Calculated properties

Formula; Symmetry; System; Method; Remark; Result
H-terminated 4H-SiC(0001̄); -; neutral O atom on C's site, computational cell spanning 0.98 nm^2; r2SCAN+rVV10; a state is metallic, and so sensitive to the k-mesh; change in the cell's outward dipole (with O in the top atomic layer, without that site's H, from the slab with O in the fifth atomic layer) 0.10 e Å
isolated neutral Ar–Cs atom pair; -; lowest state identified, negative values mean the cesium end is negative; scalar-relativistic r2SCAN; -; "dipole moment (0.25 Å apart) 2.48 D; dipole moment (0.3 Å apart) 0.85 D; dipole moment (0.35 Å apart) 1.04 D; dipole moment (0.4 Å apart) -2.44 D; dipole moment (0.45 Å apart) -4.96 D; dipole moment (0.5 Å apart) -4.86 D"
ordered Hf₀.₅Zr₀.₅O₂; Cmmm; sodium on the zirconium site, under the most favourable growth conditions for the dopant, Δμ_Na = -2.29 eV and Δμ_Zr = -9.04 eV relative to the elemental phases; r2SCAN with HSE06 band edges; "the host itself is unstable; the chemical potentials are unsure; not checked against measurements"; "formation energy with Fermi level at valence band top (charge -1) 6.80 eV; formation energy with Fermi level at valence band top (charge -3) 8.35 eV; formation energy with Fermi level in mid gap 0.41 eV"
alpha-quartz SiO₂; P3₂21; mercury on the silicon site, total spin moment of 1 μB in the -1 charge state and 0 μB in the -2 charge state, with a metastable structure in the -2 charge state; r²SCAN; -; "mass-weighted displacement ΔQ between the charge states (-1/-2) 1.92 amu^½ Å; largest displacement of an atom between the charge states (-1/-2) 0.16 Å"
gaseous CrO2(OH)⁺; -; singlet, cation of: hydroxodioxochromium; ωB97X-D3(BJ); -; "Hirshfeld charge on the Cr atom 1.17 e; Hirshfeld charge on each lone O on the central Cr -0.11 e; Hirshfeld charge on the hydroxo ligand 0.06 e"
wurtzite ZnO with 50% Mg on the cation sublattice; -; (0001) epitaxial film, biaxial strain of +3%, alloy modelled by one Zn₂₄Mg₂₄O₄₈ SQS, spatially uniform P reversal passing through hexagonal BN-like layers; DFT-LDA; -; spontaneous polarization (half the charge switched along c) 64.6 μC/cm²
a-InGaZnO₄ (cooling rate 270 K/ps); -; O atom (bonded to 2 In, 1 Ga and 1 Zn at 1.98 to 2.18 Å), undefected host, quenched structure no. 3; HSE06 on r2SCAN geometries; "such values missed their lab check; a learned potential made the glass; the sign means little, as η is near 1"; quadrupole coupling C_Q of ¹⁷O -1.51 MHz
free-standing (110) slab of polar orthorhombic (Pca21) HfO₂ with 8 cation layers; -; polar axis: c, adsorbed H₂O: 2 per face, cell area: 36 Å²; r2SCAN+rVV10; not checked against measurements; "energy relative to the bulk monoclinic (P21/c) phase and free H2O at 0 K 106.2 meV per cation; energy of the crystal that it was cut from relative to the bulk monoclinic (P21/c) phase 44.8 meV per cation"
ZrO2; P42/nmc; Ir on Zr's site; r²SCAN; the spin is unsure; "local moment on the Ir atom (charge +7, in its PAW sphere) 0.95 μB; local moment on the Ir atom (charge +5, in its PAW sphere) 0.92 μB; local moment on the Ir atom (charge +2, in its PAW sphere) 1.61 μB; local moment on the Ir atom (charge 0, in its PAW sphere) 0.72 μB"
the gas-phase ion-pair formation e⁻ + NH2OH → HONH⁺ + H⁻ + e⁻; -; parent molecule: hydroxylamine; r2SCAN-D4//ωB97X-D3(BJ); not checked against measurements; thermochemical threshold energy at 0 K 12.44 eV
Si(100)-(2×1) with one H on each dimer atom and adsorbed NO; -; molecular adsorbate, areal density 0.85 nm⁻²; RPBE-D3//r2SCAN+rVV10; "not checked against measurements; at best metastable, as a reacted form is lower in r2SCAN+rVV10"; adsorption energy (negative if bound) -0.14 eV
reaction Ir(acac)3* + H* → Ir(acac)2* + Hacac* on Si-terminated IrSi(011) (axes b < a < c); -; Hacac: acetylacetone (enol), acac: acetylacetonate; RPBE//rev-vdW-DF2; this method puts whole depositions too far uphill; reaction energy (each species adsorbed separately) -2.39 eV
Pca2₁ Hf₀.₅Zr₀.₅O₂ with 6.25% Ga on cation sites, compensated by vacancies on 1.56% of O sites; -; film orientation (111), +2% biaxial strain, single quasi-random Hf₁₅Zr₁₅Ga₂O₆₃ supercell, lowest unconstrained path located for switching 32 formula units; r2SCAN+rVV10; "not checked against measurements; its saddle is one of uniform reversal"; switching barrier 25.6 meV per formula unit
amorphous Al₂O₃ surface with an OH density of 7.2 nm⁻²; -; "reaction [C6H5S]* + MoO2Cl2 → Cl* + [C6H5S]MoO2Cl at a full inhibitor layer of benzenethiol (bound by PhSH + OH* → C6H5S* + H2O; 2.7 per nm²), less one molecule per cell,, cell footprint 1.11 nm², gas pressure set to 10 Pa"; transition-state theory on HSE06-D3(BJ)//r2SCAN+rVV10; "not checked against measurements; from a constrained structure, not a true saddle; one patch of a glass that a learned potential made; the slab has a lower form; the true top may be higher; with estimated vibrations"; "Arrhenius activation energy of the reaction from the adsorbed state (400 °C) 0.75 eV; log10 of the rate constant of the reaction from the adsorbed state in s⁻¹ (400 °C) 7.6; log10 of the reverse rate constant in s⁻¹ (400 °C) 9.6; log10 of the reaction probability per collision (400 °C) -0.4"
reaction BCl₂(NH₂)(g) + e⁻ → BCl₂⁺(g) + NH₂(g) + 2e⁻; -; -; B2GP-PLYP-D3(BJ)//ωB97X-D3(BJ); not checked against measurements; thermochemical threshold energy at 0 K 13.02 eV
isolated neutral Si–Ru atom pair; -; lowest electronic state found, relative to the separated-atom limit; scalar-relativistic r2SCAN; not checked against measurements; "interaction energy (1.1 Å apart) 58.89 eV; interaction energy (1.2 Å apart) 35.16 eV; interaction energy (1.3 Å apart) 20.56 eV; interaction energy (1.4 Å apart) 11.43 eV; interaction energy (1.5 Å apart) 5.309 eV; interaction energy (1.6 Å apart) 1.294 eV"
amorphous In-Ga-Zn-O (In:Ga:Zn = 4:1:1); -; "In atom (bonded to 5 O; 3.74 Å from the defect) at interstitial H (charge -1; as H on metal; nearest metals Zn at 1.6 Å, In at 1.8 Å, In at 3.0 Å, Ga at 3.2 Å and In at 3.2 Å)"; r²SCAN; "such values missed their lab check, which had only other elements; a learned potential made the glass; usually not the lowest form at this charge"; "quadrupole coupling C_Q of ¹¹⁵In 320 MHz; field-gradient asymmetry η 0.34"
the product complex of the gas-phase reaction WF6 + Si(OH)(OSiH3)3 → W(OSi(OSiH3)3)F5 + HF; -; "singlet; second reactant: a molecular model of a lone silanol; surface modeled: silica"; ωB97M-V//ωB97X-D3(BJ); not checked against measurements; enthalpy at 298 K relative to the separated reactants -41.4 kJ/mol
CoSi₂; -; A step (close-packed, with a square microfacet) on the (111) surface, fluorite structure, unreconstructed, terrace ending in a whole Si-Co-Si layer, one layer high, from the vicinal (335) surface with terraces 11.9 Å wide, second lowest-energy edge termination in PBEsol at midway chemical potentials, whose least coordinated atom is Si with 5 neighbours, stoichiometric, mean over the Si atoms with 6 neighbours within 2.76 Å; GGA-PBEsol; -; "outward displacement from the bulk site (normal to the vicinal surface) -0.16 Å; mean change in its bond lengths from the bulk -2.3 %"
the gas-phase dissociative ionization e⁻ + GeF3(NH2) → GeF2(NH2) + F⁺ + 2 e⁻; -; -; CCSD(T)//ωB97X-D3(BJ); not checked against measurements; thermochemical threshold energy at 0 K 22.83 eV
amorphous In-Ga-Zn-O (In:Ga:Zn = 1:2:1); -; "O atom (bonded to 2 In, 1 Ga and 1 Zn; 3.86 Å from the defect) at an O vacancy (charge +2; the missing O was bonded to 1 In and 2 Ga; nearest metals Ga at 2.0 Å, In at 2.4 Å, Ga at 2.6 Å, Zn at 2.6 Å and In at 3.2 Å)"; r²SCAN; "such values missed their lab check; a learned potential made the glass; includes a lasting rearrangement of the glass"; "quadrupole coupling C_Q of ¹⁷O -1.65 MHz; field-gradient asymmetry η 0.82"
ligand redistribution TiF₄(g) + SiH₂Cl₂(g) → TiClF₃(g) + SiH₂ClF(g); -; -; ωB97M-V//ωB97X-D3(BJ); -; "Eckart tunneling factor at the highest transition state (100 °C) 1; Eckart tunneling factor at the highest transition state (200 °C) 1; Eckart tunneling factor at the highest transition state (300 °C) 1; Eckart tunneling factor at the highest transition state (400 °C) 1"
dipolar dissociation (DD) channel e⁻ + TiF₂Cl₂ → F⁻ + [TiFCl₂]⁺ + e⁻ (gas phase); -; -; r2SCAN-D4//ωB97X-D3(BJ); not checked against measurements; thermochemical threshold energy at 0 K 11.34 eV
amorphous In-Ga-Zn-O (In:Ga:Zn = 2:1:3); -; "O atom (bonded to 1 In and 3 Zn; 3.43 Å from the defect) at interstitial H (charge -1; as H on metal; nearest metals In at 1.7 Å, Ga at 2.6 Å, Zn at 2.7 Å, Ga at 2.8 Å and Zn at 3.1 Å)"; r²SCAN; "such values missed their lab check; a learned potential made the glass; usually not the lowest form at this charge; includes a lasting rearrangement of the glass; the sign means little, as η is near 1"; "quadrupole coupling C_Q of ¹⁷O -1.57 MHz; field-gradient asymmetry η 0.96"